Simulation summary

compound, space group, case, functional, remark, single stable charge state of the dopant [e]
triclinic ordered GeSe0.75S0.25, P-1, "Mg-on-Ge substitution, an ordered alloy, on the 2i site with 1 S + 2 Se neighbours at a mean 2.53 Å", HSE06, -, 0.00
cubic ordered AlSb0.125As0.875, F-43m, "In-on-Al substitution, an ordered alloy, on the 16e site with 4 As neighbours at a mean 2.48 Å", DD-RSH-CAM, -, 0.00
monoclinic BiSbTe3, P2/m, "O-on-Te substitution, an ordered alloy, on the 2n site with 1 Sb + 2 Bi neighbours at a mean 3.04 Å", HSE06, a lower state may be missing; this method missed its lab check, 0.00
triclinic ordered GeSe0.25S0.75, P-1, "Cd-on-Ge substitution, an ordered alloy, on the 2i site with 3 S neighbours at a mean 2.44 Å", r2SCAN+rVV10 with HSE06 band edges, a further charge may be stable, 0.00